DFT results

According to HSE06 + one-dimensional multiphonon theory, molybdenum at the indium position next to a vacant indium site (MoIn–VIn) in bixbyite In2O3 in Ia-3 (at In sites with 6 O neighbors (average 2.18 Å) and 6 O neighbors (average 2.19 Å), spin moment 1 μB in the +1 charge state and 0 μB in the 0 charge state) (remark: one charge is never the lowest (negative U); the carrier changes its orbital on the way; other routes probably dominate; such values missed their lab check badly, and real capture can be far faster) has a direct multiphonon capture cross-section at 300 K (electron capture at charge +1) of 8.8e-15 cm², a direct multiphonon capture cross-section at 150 K (electron capture at charge +1) of 1e-14 cm², a direct multiphonon capture cross-section at 450 K (electron capture at charge +1) of 7.8e-15 cm², a direct multiphonon capture coefficient at 300 K (electron capture at charge +1) of 2.2e-07 cm³/s and an activation energy of the capture cross-section near 300 K (electron capture at charge +1) of -0.01 eV.
At the ωB97M-V/SMD//B3LYP-D4 level, the aqueous cleavage of the Zn-O bond of Zn(OH)(H2O)2-OZn(OH)(H2O)2 (a cluster model of an oxide of In, Ga, Zn or Sn, such as IGZO or ITO) by two HF (1 M pre-complexed etchant, +3 explicit H2O, new metal-ligand bond forms first) (remark: this method missed its lab check; the metal has fewer neighbors than in many solids, so may react far more easily than its film; the metal may hold too few waters; ωB97M-V's barriers on metals are below measured ones; forms with a further bridge, which can be much lower, were left out) shows a gas-phase electronic part of the Gibbs energy barrier at 25 °C of -22.4 kJ/mol, a continuum solvation part of the Gibbs energy barrier at 25 °C of 68.6 kJ/mol, a zero-point part of the Gibbs energy barrier at 25 °C of -11.2 kJ/mol and an entropic (-TΔS) part of the Gibbs energy barrier at 25 °C of 7.3 kJ/mol.
According to ωB97M-V//r2SCAN+rVV10, the reaction As2(g) → As2* (adsorption of a growth species) on clean AlSb(110) (1.61 nm² cell) (remark: not checked against measurements) has an adsorption energy (negative if bound) of -1.33 eV.
According to r2SCAN on r2SCAN+rVV10 geometries, an O atom (bonded to C and Si, and to W of the surface; one of 2 alike) of intact adsorbed Si(OEt)4 on adsorbate-free W(110) (θ = 0.88 nm⁻²) (remark: partly dissociated, with a bond stretched by over 18%; at best metastable, as a reacted form is lower) has a Bader charge of O (ground state) of -1.36 e, a Bader charge of O (with the core hole, counting its charge) of -0.83 e, an adsorbate's gain of Bader electrons with the core hole (which overstates the charge transfer) of 0.58 and a range of the initial-state O 1s shifts over the like atoms (highest less lowest) of 0.21 eV.
According to GGA-PBEsol, a 4-atom Pd cluster on bare RuO2(110) (lowest form found, unreacted with the surface) (remark: the same calculation in r2SCAN+rVV10 missed its lab check; the slab's magnetism may be an artefact) has a binding energy per atom against isolated adatoms (positive if bound) of 0.82 eV, an energy to detach one atom as an isolated adatom of 1.54 eV, an energy per atom relative to the bulk metal of 1.12 eV, a binding energy per atom against free atoms (positive if bound) of 3.33 eV and an energy to split into adsorbed clusters of 2 and 2 atoms of 1.88 eV.
According to r2SCAN+rVV10 with HSE06 band edges, nickel at the aluminum position (NiAl) in AlGaSb2 in P-4m2 (alloy with ordered site occupancies) (remark: spin-orbit coupling matters here, and is left out; less sure for a partly filled d or f shell; a charge may not be stable; this method missed its lab check) has a transition level above valence band (-1/-2) of 0.97 eV and a transition level below conduction band (-1/-2) of 0.12 eV.
According to rev-vdW-DF2, the reaction HfBr4(g) + 8 SiH2I2(g) → HfSi2(s) + 4 SiI4(g) + 2 SiBr2(g) + 8 H2(g) (remark: this method missed its lab check, putting depositions too far uphill) has an electronic reaction energy of 2.97 eV, a reaction free energy with each gas at 1 bar (200 °C) of 0.58 eV, a reaction free energy with each gas at 1 bar (300 °C) of 0.15 eV and a reaction free energy with each gas at 1 bar (400 °C) of -0.30 eV.
At the r2SCAN molecular dynamics level, the recoil ejection of H from the surface of aminated m-HfO2(001) surface, with 3.8 nm⁻² bridging NH2 and 3.8 nm⁻² bridging OH (outward normal impulse on the hydrogen atom, bound to 1 surface oxygen atom and recessed 1.39 Å from the highest atom, recoil energy 6.002 eV, one trajectory in a 1.06 nm² cell at 0 K) shows a force pulling the H back (at 1.63 fs) of 3.94 eV/Å, a force pulling the H back (at 3.59 fs) of 4.61 eV/Å, a force pulling the H back (at 6.4 fs) of 2.47 eV/Å, a force pulling the H back (at 13.51 fs) of -0.06 eV/Å, a force pulling the H back (at 23.12 fs) of -0.05 eV/Å and a force pulling the H back (at 32.08 fs) of -0.04 eV/Å.
At the HSE06 level, tungsten at the hafnium position next to a vacant oxygen site (WHf–VO) in ZrHfO4 in Pc (polar orthorhombic phase, Hf and Zr in alternate (001) planes, charge +1, spin 1/2, on the O site with 2 Hf and 2 Zr at a mean 2.19 Å, about C1 symmetry, nucleus: O with 1 W at 2.14 Å, 2 Zr at 2.16 to 2.23 Å, 1 Hf at 2.17 Å and 1 O at 2.45 Å, 2.14 Å from the atom with the most spin) shows a principal ¹⁷O hyperfine value (smallest in size) of -3.60 MHz, a principal ¹⁷O hyperfine value (middle in size) of 4.13 MHz, a principal ¹⁷O hyperfine value (largest in size) of 8.23 MHz and a core-polarization part of the isotropic ¹⁷O hyperfine coupling of 0.81 MHz.
At the PBEsol on HSE06 geometries level, a regular C-C bond with added 2 F (charge 0; 0.4 Å into the 4H-SiC from the interface at the Si face (0001) of 4H-SiC; nearest its centre are C at 1.2 Å, C at 1.2 Å and F at 1.3 Å) in a stack of 4H-SiC with SiO2 films on its polar faces (model 4) (remark: atoms' shifts narrowly missed their lab check; one small model of the interface; a bond of the stack has broken; the named bond stays whole, and another breaks) shows an initial-state C 1s binding-energy shift caused by the defect (one atom 1.2 Å from the defect's centre, the lower in value of 2 sorts there) of -0.63 eV, an initial-state C 1s binding-energy shift caused by the defect (one atom 1.2 Å from the defect's centre, the higher in value of 2 sorts there) of 1.63 eV, an initial-state Si 2p binding-energy shift caused by the defect (one atom 2.2 Å from the defect's centre) of 0.09 eV, an initial-state C 1s binding-energy shift caused by the defect (one atom 2.4 Å from the defect's centre) of 0.03 eV, an initial-state C 1s binding-energy shift caused by the defect (one atom 2.5 Å from the defect's centre) of -0.21 eV and an initial-state O 1s binding-energy shift caused by the defect (one atom 2.7 Å from the defect's centre) of -0.27 eV.
According to rev-vdW-DF2, AlI3 adsorbed on (110)-oriented, Al/Co-terminated CoAl after predeposition of 14.3 Al atoms per nm² (simulation cell of 0.91 nm² in the surface plane) has a net Bader charge on the adsorbate of -1.20 e, a work function change on adsorption of 0.39 eV and a highest harmonic wavenumber of the adsorbate of 230 cm-1.
According to r²SCAN, nitrogen in place of oxygen plus added hydrogen close to where amorphous Al2O3 meets the (001) surface of bixbyite-phase In2O3 (in the bixbyite In2O3 region, d = 2.5 Å from interface 1) (remark: one site in one model; includes a wider rearrangement of the stack; an unsure charge correction; the passivant doesn't stay bonded at the defect; a lower electronic state wasn't relaxed; its depth differs with its charge; not checked against measurements) has a binding energy (positive if bound) relative to interstitial H 7.3 Å into the bixbyite In2O3 (Fermi level at the VBM of bixbyite In2O3) of 0.60 eV.
According to HSE06 on r2SCAN geometries, a Ga atom (bonded to 4 O; 3.42 Å from the defect) at an O vacancy holding two H (charge +2; as one H on metal and a hydroxyl; the missing O was bonded to 4 Zn; nearest metals Zn at 1.8 Å, Zn at 1.9 Å, Zn at 2.1 Å, Zn at 2.4 Å and Zn at 3.4 Å) in amorphous Ga-Zn mixed oxide with a molar Ga-to-Zn ratio of 1:2 (remark: such values missed their lab check; a learned potential made the glass; the sign means little, as η is near 1) has a quadrupole coupling C_Q of ⁷¹Ga of -12.1 MHz.
At the r2SCAN+rVV10//rev-vdW-DF2 level, Al(hfac) adsorbed on Al/Cu-terminated θ-CuAl2(101) (hfac: hexafluoroacetylacetonate) (remark: the same calculation in rev-vdW-DF2 missed its lab check) shows a formation energy (against Al(s), H2O(g), CH4(g), HF(g) and H2(g)) of 7.61 eV.
At the r²SCAN level, Hf on La's site in hexagonal La2O3 in P-3m1 (charge +1, on the O site with 4 La at 2.37 to 2.45 Å) (remark: such values missed their lab check) shows an initial-state O 1s binding-energy shift from the perfect crystal (one atom 1.6 Å from the defect's centre) of -0.19 eV, an initial-state O 1s binding-energy shift from the perfect crystal (mean over 3 atoms 2.2 Å from the defect's centre) of 0.26 eV, an initial-state O 1s binding-energy shift from the perfect crystal (mean over 3 atoms 3.8 Å from the defect's centre, the lower in value of 2 sorts there) of -0.06 eV and an initial-state O 1s binding-energy shift from the perfect crystal (mean over 3 atoms 3.8 Å from the defect's centre, the higher in value of 2 sorts there) of 0.37 eV.
At the r2SCAN with HSE06 band edges level, cerium at the silicon position (CeSi) in zircon (ZrSiO4) (remark: a further charge may be stable; not checked against measurements) shows a highest stable charge of 2 e and a lowest stable charge of -1 e.
According to RPBE//rev-vdW-DF2, the reaction Al(acac)Cl* → AlCl* + acac* on Al-terminated NiAl(100) (acac: acetylacetonate) (remark: the saddle has no imaginary mode on a rigid slab) has an activation barrier from the adsorbed reactant of 0.77 eV.
According to r2SCAN+rVV10, the band of the O-H stretch of hydrogen-bonded OH bonded to Ru and Si (one mode per cell) at the reacting site before the step O-H* + O-Ru(EtCp)* → (O)2Ru* + EtCpH (earlier: Ru(EtCp)(dmpd) binds at O-H and loses dmpd as Hdmpd; dmpd = 2,4-dimethylpentadienyl) on amorphous SiO2 surface model (OH coverage = 4.1 nm⁻²) (lateral cell size 1.5 nm²) (remark: not checked against measurements; one small patch, and a learned potential made the glass) has an infrared intensity (per cell, field normal to the surface) of 61 km/mol.
According to HSE06 ΔSCF on r2SCAN+rVV10 geometries, a Si atom (in SiH3; bonded to 3 H, and to O of the surface) of the adsorbed product of the step O-H* + SiH3(NiPr2) → O-SiH3* + HNiPr2 on AlN(10-10) with one OH on each surface Al atom and one H on each surface N atom (θ = 1.08 nm⁻²) (remark: its lab check passed, but had no case like this; the surface is metastable, as it has a lower form; the product may have lower forms) has a core-level Si 2p3/2 binding energy (from the vacuum level of the adsorbate-free surface, calibrated to one measured line) of 106.16 eV.
At the r²SCAN level, zirconium at the gallium position next to the oxygen self-interstitial (Zr_Ga–O_i) in beta-Ga2O3 (net charge -1, at the Ga lattice position having 6 O atoms 1.94 to 2.07 Å away) (remark: such values missed their lab check, which had only other elements) shows an initial-state Ga 2p binding-energy shift from the perfect crystal (mean over 2 atoms 2.3 Å from the defect's centre) of -0.93 eV, an initial-state Ga 2p binding-energy shift from the perfect crystal (one atom 2.9 Å from the defect's centre) of -0.19 eV, an initial-state Ga 2p binding-energy shift from the perfect crystal (one atom 3.5 Å from the defect's centre) of -0.58 eV and an initial-state Ga 2p binding-energy shift from the perfect crystal (one atom 3.9 Å from the defect's centre) of -0.28 eV.
According to HSE06 on r2SCAN geometries, a Ga atom (with a share of the trapped electrons; neighbours O at 1.84, 1.89 and 1.92 Å; nearest metal Ga at 2.38 Å; 2.28 Å from the defect) at interstitial H (charge -1; as a hydroxyl; nearest metals Ga at 2.3 Å, Ga at 2.4 Å, Ga at 2.6 Å, Ga at 2.7 Å and Zn at 3.1 Å) in amorphous Ga-Zn oxide (Ga:Zn = 5:1) (remark: such values missed their lab check; a learned potential made the glass; metals trap two of the electrons) has a quadrupole coupling C_Q of ⁷¹Ga of -30.1 MHz and a field-gradient asymmetry η of 0.51.
At the HSE06 level, oxygen at the arsenic position next to silicon at the gallium position (OAs–SiGa) in GaAs (charge -1, spin 1/2, about Cs symmetry, nucleus: As with 4 Ga at 2.43 to 2.55 Å, 2.55 Å from the atom with the most spin, mean of 2 alike) (remark: this charge is never the stable one; the isotropic part lacks core polarization; in a test radical the isotropic part was over 25% off the all-electron value) shows a principal ⁷⁵As hyperfine value (smallest in size) of 70.7 MHz, a principal ⁷⁵As hyperfine value (middle in size) of 72.7 MHz and a principal ⁷⁵As hyperfine value (largest in size) of 94.0 MHz.
According to PBEsol on r2SCAN geometries, Pd migration by the vacancy mechanism in NiSi2 in Fm-3m (on Si's site, paired with a vacancy of Si) (remark: not checked against measurements; a lower, disordered structure isn't counted; activation energies built on it missed their lab check) has a migration barrier (in all three dimensions) of 1.68 eV and a top of the highest hop in which the guest moves (above the lowest guest-vacancy pair) of 1.68 eV.
At the PBE0-D3(BJ) on r2SCAN+rVV10 geometries level, the reaction La-O + NH3 → La-NH2 + H-O of one molecule with one La-O bond in amorphous La2Hf2O7 (at one 2.57 Å bond picked as typical, with the attacked La bonded to 6 O, and the leaving O to 4 La at angles of 97°, 98° and 146° to the bond) (remark: a learned potential made the glass) shows a calculated gap of the cell at Γ (before the molecule comes) of 5.87 eV.